Computed values

PET-OMat-S (machine-learned potential) run on hexagonal FeGe (P6/mmm), -1.2% uniaxial strain along [1-100] finished: energy relative to the unstrained cell = 1.369 meV/atom, uniaxial stress, positive in tension = -2.509 GPa
PET-OMat-S (machine-learned potential) run on L12 CrPt₃, (001) plane strained biaxially by -0.75% finished: energy relative to the unstrained cell = 1.410 meV/atom, mean in-plane stress, positive in tension = -2.067 GPa
PET-MAD-S 1.6 (machine-learned potential) run on YNbSe₄ (C2/c, #15), (010) plane strained biaxially by -1% finished: energy relative to the unstrained cell = 2.055 meV/atom, mean in-plane stress, positive in tension = -1.306 GPa
DFT (PBEsol) run on K2NiF4-type Ba₂SnO₄, +0.5% axial strain in the [001] direction finished: energy relative to the unstrained cell = 0.182 meV/atom, uniaxial stress, positive in tension = 0.801 GPa
GFN1-xTB (tight binding) run on zinc-blende BeSe (F-43m), +1% biaxial strain in the (001) plane finished: energy relative to the unstrained cell = 1.766 meV/atom, mean in-plane stress, positive in tension = 1.627 GPa
r2SCAN+D3(BJ) run on TiSnPtS₆ (P3m1, #156), applied [1-100]–[11-20] shear of +1.8% finished: energy relative to the unstrained cell = 1.246 meV/atom, shear stress = 1.085 GPa
r2SCAN meta-GGA run on GaAlSb₂ (R3m, #160), (0001) plane strained biaxially by +2.4%, remaining dimensions unchanged finished: energy relative to the unstrained cell = 13.37 meV/atom, mean in-plane stress, positive in tension = 2.936 GPa
DFT-LDA run on cubic Mg₂Si, (001) plane strained biaxially by -1% finished: energy relative to the unstrained cell = 1.858 meV/atom, mean in-plane stress, positive in tension = -1.441 GPa
rSCAN run on CsRb2At3 (P-3m1), -0.5% biaxial strain in the (0001) plane finished: energy relative to the unstrained cell = 0.101 meV/atom, mean in-plane stress, positive in tension = -0.055 GPa
vdW-DF-cx run on RbAuC₂ (P4/mmm, #123), uniaxial [001] strain of -4.5%, laterally clamped finished: energy relative to the unstrained cell = 75.68 meV/atom, uniaxial stress, positive in tension = -22.70 GPa
r2SCAN meta-GGA run on InAl₂P₂As (I-4m2, #119), -3.6% axial strain in the [110] direction finished: energy relative to the unstrained cell = 6.958 meV/atom, uniaxial stress, positive in tension = -2.571 GPa
r2SCAN meta-GGA run on 2-MnP₄, (010) plane strained biaxially by -1% finished: energy relative to the unstrained cell = 3.700 meV/atom, mean in-plane stress, positive in tension = -4.184 GPa
BEEF-vdW run on antifluorite Li₂O, +1.5% axial strain in the [001] direction finished: energy relative to the unstrained cell = 0.974 meV/atom, uniaxial stress, positive in tension = 3.073 GPa
r2SCAN meta-GGA run on Ba₂LaNbO₆ (I4/m, #87), +1.6% axial strain in the [100] direction finished: energy relative to the unstrained cell = 1.610 meV/atom, uniaxial stress, positive in tension = 1.989 GPa
vdW-DF-C09 run on PbCO₂Cl (C2/m, #12), (010) plane strained biaxially by +2% finished: energy relative to the unstrained cell = 3.965 meV/atom, mean in-plane stress, positive in tension = 1.874 GPa
DFT (PBEsol) run on scheelite-type CaWO₄, +3% axial strain in the [001] direction finished: energy relative to the unstrained cell = 3.612 meV/atom, uniaxial stress, positive in tension = 2.940 GPa